First-principles data

PbZn3S3Te (space group R3m, no. 160) was studied in r2SCANh, where its calculated minimum vertical band gap equals 2.082 eV.

Within r2SCAN+D3(BJ), BiSb2Te3 (space group P-3m1, no. 164) is found to have a V/N of 32.9 Å³ per atom.

AgNa4Cl5 (space group Immm) was studied in DFT (r2SCAN), where its V/N equals 21.9 Å³ per atom.

Within r2SCAN+D3(BJ), C4H6As10 (space group P2_1/c, no. 14) (under 2 GPa) (remark: doubtful: the gap is so narrow that the bands may be crossed or inverted) is found to have a calculated minimum vertical band gap of 0.072 eV.

Within DFT (r2SCAN), Ba2GaNbO6 (space group Fm-3m, no. 225) (remark: doubtful) is found to have an orientationally averaged effective hole mass (harmonic average) of 1.318 m0.

Within PET-OMat-S (machine-learned potential), Ti3Sn5 (space group Pmmm, no. 47) is found to have a lowest zone-centre optic mode frequency (negative when imaginary) of 52.40 cm⁻¹.

arsenic trifluoride (space group Ama2, no. 40) was studied in r2SCAN+rVV10, where its photon energy at which the absorption coefficient reaches 10 μm⁻¹ equals 6.243 eV, its R(589 nm) equals 4.585 %, its n at 589 nm equals 1.545, its extinction coefficient at 589 nm equals 0.000, its n at 193 nm equals 2.417 and its extinction coefficient at 193 nm equals 0.485.

tetracyanoethylene (space group P2_1/c, no. 14) (+0.8% biaxial strain parallel to (010)) was studied in MVS (remark: doubtful), where its orientationally averaged effective hole mass (harmonic average) equals 2.155 m0.

ScCo2C (space group P6_222, no. 180) (under 5 GPa) was studied in DFT (LDA), where its DOS near EF (about ±0.4 eV) equals 0.867 states/eV per atom.

Within DFT-PBEsol, Rh4CoAl5 (space group P4/mmm, no. 123) is found to have a V/N of 12.8 Å³ per atom.

Within MS-PBEl, Sr5Ga5Pb (space group P-6m2, no. 187) (remark: doubtful: it includes the strain energy of another functional's geometry) is found to have a ΔEf of -0.47 eV atom⁻¹.

Cu2Al2Se2TeS (space group P1, no. 1) was studied in MGGAC, where its calculated minimum vertical band gap equals 1.846 eV.

Within EAM (force field), Ni4Ag5 (space group I4/mmm) is found to have a bulk modulus B0 of 117 GPa.

Hf3ZrS3Se5 (space group Cm) was studied in rev-vdW-DF2, where its calculated minimum vertical band gap equals 0.440 eV.

KPbCoH6 (space group Cm, no. 8) was studied in RPA@r2SCAN (remark: doubtful: it includes the strain energy of another functional's geometry), where its ΔEf equals 0.05 eV atom⁻¹.

Within DFT (r2SCAN), LaAlTiO5 (space group C2/c, no. 15) (+3% biaxial strain parallel to (001)) is found to have a V/N of 13.0 Å³ per atom.